{"formula": "V_O in amorphous In-Zn-O (In:Zn = 1:5 at. ratio)", "case": "structure 6, 150 atoms per cell", "xc": "HSE06 (relaxed in HSE06)", "remark": "a learned potential made the glass; not checked against measurements; the RPA puts such levels lower in energy; corrected for the glass's own relaxation", "thermodynamic (+2/0) level measured downwards from the conduction band minimum, with the site optimized separately for each charge state [eV]": -0.24}
{"formula": "peroxide state of self-trapped holes (charge +2) in amorphous In-Zn oxide with cation ratio In:Zn = 2:1", "case": "sites at the valence band top, averaged", "xc": "DD-PBE0", "remark": "a learned potential made the glass; not checked against measurements, and a related check on crystals missed", "(2+/0) charge transition level below the CBM [eV]": 1.38, "(2+/0) charge transition level above the VBM [eV]": 1.18}
{"formula": "peroxide state of self-trapped holes (charge +2) in amorphous In-Ga oxide with cation ratio In:Ga = 3:1", "case": "on atoms within a few Å of an O site at the VBM, initially bonded to Ga (2.03 Å), In (2.08 Å) and In (2.08 Å)", "xc": "HISS", "remark": "a learned potential made the glass; not checked against measurements, and a related check on crystals missed; one site in one model", "(2+/0) charge transition level below the CBM [eV]": 1.58, "(2+/0) charge transition level above the VBM [eV]": 1.61}
{"formula": "an O vacancy in amorphous In-Zn oxide (In:Zn = 1:2)", "case": "mean over 9 sites with 2 In + 2 Zn around the O site", "xc": "HSE06", "remark": "a learned potential made the glass; not checked against measurements; the RPA puts such levels lower in energy; leaves out sites that trap nothing; some of its traps are shallow in r2SCAN, and may ionise in a larger cell", "thermodynamic transition level ε(+2/0) measured downwards from the CBM, after any downhill hop in each charge state [eV]": -0.51}
{"formula": "fluorine substituting for oxygen in amorphous Ga2O3", "case": "in place of an O atom that had three Ga nearest neighbors at 1.82, 1.91 and 1.95 Å", "xc": "HSE06", "remark": "a learned potential made the glass; not checked against measurements; one site in one model; the ion has left its site, so it's more like an interstitial near a neutral vacancy", "(+/-) charge transition level below the CBM [eV]": -0.34}
{"formula": "one N atom replacing one O atom in amorphous In-Zn oxide (In:Zn atomic ratio 5:1)", "case": "in place of an O atom that had three In nearest neighbors at 2.04, 2.11 and 2.15 Å", "xc": "HSE06 (relaxed in HSE06)", "remark": "a learned potential made the glass; not checked against measurements, and a related check on crystals missed; one site in one model", "(+/0) charge transition level below the CBM [eV]": 0.91, "(0/-) charge transition level below the CBM [eV]": 0.30, "(+/-) charge transition level above the VBM [eV]": 1.22, "(+/0) charge transition level above the VBM [eV]": 0.92, "(0/-) charge transition level above the VBM [eV]": 1.53}
{"formula": "O-site N dopant in amorphous InGaZnO (In/Ga/Zn = 5/1/3)", "case": "on the O site with neighbors In (2.07 Å), Zn (2.15 Å), In (2.23 Å) and In (2.34 Å) in the pristine host", "xc": "DD-PBE0", "remark": "a learned potential made the glass; not checked against measurements, and a related check on crystals missed; a single hole may be bound too weakly; one site in one model; may include the glass's own relaxation", "(+/0) charge transition level below the CBM [eV]": 1.04, "(0/-) charge transition level below the CBM [eV]": 0.43, "(+/0) charge transition level above the VBM [eV]": 1.93, "(0/-) charge transition level above the VBM [eV]": 2.53}
{"formula": "an O vacancy in amorphous InGaZnO4 (cooled at 3 K/ps)", "case": "mean over sites", "xc": "HSE06", "remark": "a learned potential made the glass; not checked against measurements; the RPA puts such levels lower in energy; leaves out sites that trap nothing, so probably too deep for the whole film; some of its traps are shallow in r2SCAN, and may ionise in a larger cell", "(2+/0) charge transition level below the CBM [eV]": -0.09, "thermodynamic transition level ε(+2/0) measured downwards from the CBM, after any downhill hop in each charge state [eV]": -0.22, "ε(+2/0) below the CBM, with both charge states at the same site [eV]": 0.15}
{"formula": "Sn on B's site beside Cl on N's site in free-standing monolayer h-BN", "xc": "r²SCAN+rVV10 + spin-orbit coupling", "remark": "the conduction band edge is a weakly bound state; such values missed their lab check", "(+/0) charge transition level below the CBM [eV]": 4.51, "(0/-) charge transition level below the CBM [eV]": 2.15}
{"formula": "oxygen interstitial (O_i) in a-In-Ga-Zn-O with In:Ga:Zn = 2:3:1", "case": "incorporated as peroxide when the defect charge is 0, one O forming bonds of 2.10 and 2.13 Å to In, the other of 1.91 Å to Ga and 2.33 Å to In", "xc": "DD-PBE0", "remark": "a learned potential made the glass; not checked against measurements, and a related check on crystals missed; a single hole may be bound too weakly; one site in one model; a lower form of another sort isn't counted", "(0/-) charge transition level below the CBM [eV]": 0.93, "(-/2-) charge transition level below the CBM [eV]": 1.94, "(0/-) charge transition level above the VBM [eV]": 2.82, "(-/2-) charge transition level above the VBM [eV]": 1.81}
{"formula": "Cl on O's site in amorphous In-Ga-Zn oxide (In:Ga:Zn = 10:1:1)", "case": "at an O site originally bonded to Ga at 1.86 Å, In at 2.18 Å, In at 2.24 Å, In at 2.28 Å", "xc": "HSE06 (relaxed in HSE06)", "remark": "a learned potential made the glass; not checked against measurements; one site in one model; the ion has left its site, so it's more like an interstitial near a neutral vacancy; includes a lasting rearrangement of the glass; the glass itself moved as HSE06 relaxed it", "(+/-) charge transition level below the CBM [eV]": -0.46}
{"formula": "hydrogen interstitial (H_i) in a-In-Ga-Zn-O with In:Ga:Zn = 3:1:1", "case": "structure 2, 168 atoms per cell", "xc": "r2SCAN", "remark": "a learned potential made the glass; not checked against measurements; the RPA puts such levels lower in energy", "energy below the CB edge at which the formation energies of the most stable +1 site and the most stable -1 site cross (hydride only for charge -1) [eV]": -1.30}
{"formula": "interstitial molecular O2 in amorphous indium zinc oxide (In:Zn = 1:3)", "case": "site next to a void, relaxing at q = 0 to triplet O2 with one O–Zn bond of 2.27 Å and no metal bond on the other O", "xc": "DD-PBE0", "remark": "a learned potential made the glass; not checked against measurements, and a related check on crystals missed; one site in one model", "(0/-) charge transition level below the CBM [eV]": 1.27}
{"formula": "O-site Cl dopant in amorphous InGaZnO (In/Ga/Zn = 2/1/1)", "case": "O site, originally CN = 4 with r(Zn–O) = 1.99, 2.02 Å and r(In–O) = 2.15, 2.17 Å", "xc": "DD-PBE0", "remark": "a learned potential made the glass; not checked against measurements; one site in one model; includes a lasting rearrangement of the glass", "(+/-) charge transition level below the CBM [eV]": -0.01}
{"formula": "one N atom replacing one O atom in amorphous In-Ga oxide (In:Ga atomic ratio 1:2)", "case": "at an O site with original bond lengths of 1.81 and 1.86 Å (Ga–O) and 2.06 Å (In–O)", "xc": "HSE06", "remark": "a learned potential made the glass; not checked against measurements, and a related check on crystals missed; a single hole may be bound too weakly; one site in one model", "(+/0) charge transition level below the CBM [eV]": 1.21, "(0/-) charge transition level below the CBM [eV]": 0.70, "(+/0) charge transition level above the VBM [eV]": 1.65, "(0/-) charge transition level above the VBM [eV]": 2.17}
{"formula": "O-site Cl dopant in amorphous InGaZnO (In/Ga/Zn = 1/1/4)", "case": "O site, original bond lengths 1.82 Å (Ga), 1.90 Å (Zn), 1.94 Å (Zn)", "xc": "HSE06", "remark": "a learned potential made the glass; not checked against measurements; one site in one model", "(+/-) charge transition level below the CBM [eV]": -0.35}
{"formula": "N on O's site in amorphous Ga-Zn oxide (Ga:Zn = 5:1)", "case": "at an O site originally bonded to Ga at 1.87 Å, Ga at 1.93 Å, Ga at 1.95 Å", "xc": "HSE06 (relaxed in HSE06)", "remark": "a learned potential made the glass; not checked against measurements, and a related check on crystals missed; the RPA puts such levels lower in energy; one site in one model", "(+/-) charge transition level below the CBM [eV]": 1.43}
{"formula": "one N atom replacing one O atom in amorphous In-Ga oxide (In:Ga atomic ratio 1:5)", "case": "in place of an O atom that had three Ga nearest neighbors at 1.84, 1.90 and 1.98 Å", "xc": "HSE06", "remark": "a learned potential made the glass; not checked against measurements, and a related check on crystals missed; a single hole may be bound too weakly; one site in one model", "(+/0) charge transition level below the CBM [eV]": 0.86, "(+/0) charge transition level above the VBM [eV]": 2.33}
{"formula": "one F atom replacing one O atom in amorphous In-Ga oxide (In:Ga atomic ratio 2:1)", "case": "O site, original bond lengths 1.84 Å (Ga), 2.11 Å (In), 2.20 Å (In)", "xc": "r2SCAN", "remark": "a learned potential made the glass; not checked against measurements; one site in one model", "(+/-) charge transition level below the CBM [eV]": -1.14}
{"formula": "F on O's site in amorphous In-Ga-Zn oxide (In:Ga:Zn = 1:4:1)", "case": "at an O site originally bonded to Ga at 1.80 Å, Ga at 1.81 Å, Ga at 2.03 Å", "xc": "r2SCAN", "remark": "a learned potential made the glass; not checked against measurements; one site in one model; the ion has left its site, so it's more like an interstitial near a neutral vacancy", "(+/-) charge transition level below the CBM [eV]": -0.58}
{"formula": "F on O's site in amorphous Ga-Zn oxide (Ga:Zn = 1:2)", "case": "at an O site originally bonded to Zn at 1.95 Å, Zn at 1.97 Å, Zn at 2.00 Å, Zn at 2.02 Å", "xc": "DD-PBE0", "remark": "a learned potential made the glass; not checked against measurements; one site in one model; includes a lasting rearrangement of the glass", "(+/-) charge transition level below the CBM [eV]": -0.25}
{"formula": "one N atom replacing one O atom in amorphous In-Ga oxide (In:Ga atomic ratio 1:1)", "case": "at an O site with original bond lengths of 1.88 and 1.90 Å (Ga–O) and 2.18 Å (In–O)", "xc": "HISS", "remark": "a learned potential made the glass; not checked against measurements, and a related check on crystals missed; a single hole may be bound too weakly; one site in one model; may include the glass's own relaxation", "(+/0) charge transition level below the CBM [eV]": 0.38, "(0/-) charge transition level below the CBM [eV]": 1.27, "(+/0) charge transition level above the VBM [eV]": 3.16, "(0/-) charge transition level above the VBM [eV]": 2.27}
{"formula": "peroxide O-O bond arising from self-trapping of holes (net charge +2) in amorphous In-Ga-Zn-O with [In]:[Ga]:[Zn] = 3:1:2", "case": "on atoms within a few Å of an O site at the top of the valence band, originally bonded to Ga at 1.86 Å, Zn at 1.98 Å, Zn at 2.16 Å, In at 2.21 Å", "xc": "r2SCAN", "remark": "a learned potential made the glass; not checked against measurements, and a related check on crystals missed; one site in one model; the holes would rather be in the valence band", "(2+/0) charge transition level below the CBM [eV]": 1.09, "(2+/0) charge transition level above the VBM [eV]": -0.01}
{"formula": "oxygen interstitial (O_i) in a-In-Ga-Zn-O with In:Ga:Zn = 2:1:3", "case": "peroxide configuration when the defect charge is 0, one O coordinated by two In (2.09, 2.19 Å), the other by In (2.20 Å) and Zn (2.24 Å)", "xc": "HSE06 (relaxed in HSE06)", "remark": "a learned potential made the glass; not checked against measurements, and a related check on crystals missed; one site in one model", "(0/-) charge transition level below the CBM [eV]": 0.80, "(-/2-) charge transition level below the CBM [eV]": 1.12, "(0/2-) charge transition level above the VBM [eV]": 1.36, "(0/-) charge transition level above the VBM [eV]": 1.53, "(-/2-) charge transition level above the VBM [eV]": 1.20}
{"formula": "an interstitial O2 molecule in amorphous In-Ga-Zn oxide (In:Ga:Zn = 3:2:1)", "case": "at a site beside a void where it rests at charge 0 as a triplet O2 molecule, with O bonded to no metal, and O bonded to In at 2.39 Å", "xc": "r2SCAN", "remark": "a learned potential made the glass; not checked against measurements, and a related check on crystals missed; one site in one model", "(0/2-) charge transition level below the CBM [eV]": 0.50, "(0/-) charge transition level below the CBM [eV]": 0.58, "(-/2-) charge transition level below the CBM [eV]": 0.43}
{"formula": "peroxide O-O bond arising from self-trapping of holes (net charge +2) in amorphous In-Ga-Zn-O with [In]:[Ga]:[Zn] = 5:1:6", "case": "at most a few Å from an O site at E_VBM, starting coordination 4 × Zn (r = 1.89, 1.93, 1.95, 2.04 Å)", "xc": "r2SCAN", "remark": "a learned potential made the glass; not checked against measurements, and a related check on crystals missed; one site in one model; the holes would rather be in the valence band", "(2+/0) charge transition level below the CBM [eV]": 1.29, "(2+/0) charge transition level above the VBM [eV]": -0.17}
{"formula": "H interstitial in amorphous Ga-Zn-O (Ga:Zn = 1:5)", "case": "structure 2, 150 atoms per cell", "xc": "HSE06", "remark": "a learned potential made the glass; not checked against measurements; the RPA puts such levels lower in energy", "energy below the CB edge at which the formation energies of the most stable +1 site and the most stable -1 site cross (hydride only for charge -1) [eV]": -0.35, "thermodynamic (+1/-1) level measured downwards from the conduction band minimum, with the site optimized separately for each charge state [eV]": -0.35}
{"formula": "O-site N dopant in amorphous InGaZnO (In/Ga/Zn = 4/2/3)", "case": "O site, original bond lengths 1.90 Å (Zn), 2.05 Å (In), 2.19 Å (In)", "xc": "r2SCAN", "remark": "a learned potential made the glass; not checked against measurements, and a related check on crystals missed; a single hole may be bound too weakly; one site in one model; may include the glass's own relaxation", "(+/0) charge transition level below the CBM [eV]": 0.30, "(0/-) charge transition level below the CBM [eV]": 0.35, "(+/0) charge transition level above the VBM [eV]": 0.84, "(0/-) charge transition level above the VBM [eV]": 0.79}
{"formula": "V_OH defect (one H inside an O vacancy) in a-In-Ga-Zn-O with In:Ga:Zn = 4:1:1", "case": "3 sites averaged, local shell In3Zn1", "xc": "HSE06", "remark": "a learned potential made the glass; not checked against measurements; the RPA puts such levels lower in energy; leaves out sites that trap nothing; some of its traps are shallow in r2SCAN, and may ionise in a larger cell", "(+/-) charge transition level below the CBM [eV]": -1.11, "thermodynamic transition level ε(+1/-1) measured downwards from the CBM, after any downhill hop in each charge state [eV]": -1.18}
{"formula": "H interstitial in amorphous In-Zn-O (In:Zn = 1:1)", "case": "structure 2, 162 atoms per cell", "xc": "HISS", "remark": "a learned potential made the glass; not checked against measurements", "energy below the CB edge at which the formation energies of the most stable +1 site and the most stable -1 site cross (hydride only for charge -1) [eV]": -0.84, "thermodynamic (+1/-1) level measured downwards from the conduction band minimum, with the site optimized separately for each charge state [eV]": -0.50}
{"formula": "O-site F dopant in amorphous InGaZnO (In/Ga/Zn = 1/2/1)", "case": "O site whose first coordination shell was Ga, Ga, In and Zn at 1.84, 1.93, 2.10 and 2.30 Å, respectively", "xc": "DD-PBE0", "remark": "a learned potential made the glass; not checked against measurements; one site in one model", "(+/-) charge transition level below the CBM [eV]": 0.13}
{"formula": "N on O's site in amorphous In-Ga-Zn oxide (In:Ga:Zn = 2:1:2)", "case": "at an O site originally bonded to Ga at 1.82 Å, Ga at 1.85 Å, Zn at 1.98 Å", "xc": "HISS", "remark": "a learned potential made the glass; not checked against measurements, and a related check on crystals missed; one site in one model", "(+/-) charge transition level below the CBM [eV]": 1.03, "(+/-) charge transition level above the VBM [eV]": 2.11}